Compound  Space group  System  measured  Method  Remark  Surface formation energy [J m-2]
InCu₃O₂ (indium copper oxide)  P2  (100) surface, film thickness 4.6 Å  -  PBE+U  doubtful: it includes the strain energy of another functional's geometry  0.49
C40 TaSi2  P6422  (0001) surface, 4.4 Å film  -  PBE  doubtful: it includes the strain energy of another functional's geometry  2.23
ceria (CeO₂)  -  (111) surface, film thickness 12.5 Å  CeO2 (Fm-3m): mean surface energy 1.16 J/m² (surface enthalpy, anhydrous surface, averaged over facets, calorimetry on nanoparticles)  MACE-MPA-0 (machine-learned potential)  -  0.58
Nb₂CrCN₂  Immm  (001) surface, film thickness 9.2 Å  -  PBEsol  -  1.98